With DD-PBE0 on HSE06 geometries, we obtain for a substitutional Mo impurity at the Ga site in wurtzite GaN (charge +1, spin 1, about C3v symmetry, nucleus: N with 3 Ga at 1.98 Å and 1 Mo at 2.02 Å, 2.02 Å from the atom with the most spin) an isotropic part of the nitrogen-14 hyperfine tensor of -2.47 MHz, a dipolar hyperfine coupling T of ¹⁴N (A∥ = A_iso + 2T) of -1.04 MHz, a C_Q(¹⁴N) of -0.23 MHz and a spin density integrated over the atom's Voronoi cell of 0.074 electrons.
With r2SCAN on HSE06 geometries, we obtain for a pair made of a substitutional Be impurity at the B site and a missing N atom in h-BN (at the measured lattice, charge -1, spin 1/2, about C2v symmetry, nucleus: N with 3 B at 1.44 to 1.45 Å, 3.35 Å from the atom with the most spin, mean of 4 alike) (remark: in a test radical the isotropic part was over 25% off the all-electron value) an isotropic part of the nitrogen-14 hyperfine tensor of 2.30 MHz and a dipolar hyperfine coupling T of ¹⁴N (A∥ = A_iso + 2T) of 0.51 MHz.
With DD-PBE0 on HSE06 geometries, we obtain for a pair made of a substitutional Ca impurity at the Al site and a substitutional Ca impurity at the Al site in wurtzite AlN (charge 0, spin 1, about C1 symmetry, nucleus: N with 3 Al at 1.90 to 1.95 Å and 1 Ca at 2.19 Å, 3.4 Å from the atom with the most spin) an isotropic part of the nitrogen-14 hyperfine tensor of 11.8 MHz, a dipolar hyperfine coupling T of ¹⁴N (A∥ = A_iso + 2T) of 17.7 MHz, a C_Q(¹⁴N) of 4.90 MHz and a spin density integrated over the atom's Voronoi cell of 0.736 electrons.
With HSE, we obtain for a pair made of a substitutional Ge impurity at the Si site and a substitutional Mg impurity at the Si site in beta-N4Si3 (charge -1, spin 1/2, about Cs symmetry, nucleus: N with 3 Si at 1.74 to 1.77 Å, 2.85 Å from the atom with the most spin, mean of 2 alike) an isotropic part of the nitrogen-14 hyperfine tensor of 5.81 MHz, a dipolar hyperfine coupling T of ¹⁴N (A∥ = A_iso + 2T) of 4.41 MHz, a C_Q(¹⁴N) of -1.57 MHz, an EFG asymmetry parameter η of 0.10, a spin density integrated over the atom's Voronoi cell of 0.075 electrons and a local s-channel spin population (PAW-sphere projection) of 0.003 electrons.
Calculations on a substitutional Mn impurity at the Si site in sinoite (N2OSi2) (charge +1, spin 1, about C1 symmetry, nucleus: N with 1 Mn at 1.75 Å and 2 Si at 1.75 to 1.77 Å, 1.75 Å from the atom with the most spin) with DD-PBE0 on HSE06 geometries yield an isotropic part of the nitrogen-14 hyperfine tensor of -6.28 MHz, a dipolar hyperfine coupling T of ¹⁴N (A∥ = A_iso + 2T) of -1.69 MHz, a C_Q(¹⁴N) of 1.78 MHz and a spin density integrated over the atom's Voronoi cell of -0.042 electrons.